Q: What does r²SCAN give for Sr2GeS4 in P21/m?
A: The CB to CB+1 separation ΔE at the CBM k-point is 0.26 eV, the minimum VB1–VB2 splitting over states near the VBM is 0.23 eV, the lowest hole effective mass in any crystal direction is 0.37 m₀, the largest principal effective mass of holes is 6.75 m₀, the splitting between the spin-up and spin-down valence band maxima is 0.00 eV and the energy separation between the highest and second-highest valence bands at the VBM k-point is 0.37 eV.

Q: What does r²SCAN+rVV10 give for Ca2GeO4 in Fd-3m?
A: The CB to CB+1 separation ΔE at the CBM k-point is 2.98 eV, the minimum VB1–VB2 splitting over states near the VBM is 0.00 eV, the lowest hole effective mass in any crystal direction is 3.57 m₀, the largest principal effective mass of holes is 3.57 m₀, the splitting between the spin-up and spin-down valence band maxima is 0.00 eV and the energy separation between the highest and second-highest valence bands at the VBM k-point is 0.03 eV.

Task: estimate the r²SCAN+rVV10 result for Ga2Mg2O5 in Ima2, orthorhombic.
Answer: CB to CB+1 separation ΔE at the CBM k-point 3.73 eV, minimum VB1–VB2 splitting over states near the VBM 0.52 eV, lowest hole effective mass in any crystal direction 0.39 m₀, splitting between the spin-up and spin-down valence band maxima 0.00 eV and energy separation between the highest and second-highest valence bands at the VBM k-point 0.60 eV

Task: estimate the r²SCAN result for MgSn(BO3)2 in R-3.
Answer: CB to CB+1 separation ΔE at the CBM k-point 2.78 eV, minimum VB1–VB2 splitting over states near the VBM 0.00 eV, lowest hole effective mass in any crystal direction 2.52 m₀, largest principal effective mass of holes 11.9 m₀, splitting between the spin-up and spin-down valence band maxima 0.00 eV and energy separation between the highest and second-highest valence bands at the VBM k-point 0.19 eV